interstitial C near the interface of SiO2 on 4H-SiC(11-20), 0.7 Å into the amorphous SiO2 from interface 2, bonded to 1 C + 1 O at charge +2, bonded to 1 C + 1 O + 1 Si at charge -2; TASK (remark: one site in one model; shallow levels aren't counted); stable charge state in the p-type limit (EF at the top of the 4H-SiC valence band): 2 e; stable charge state for EF at the 4H-SiC conduction band minimum: 0.00 e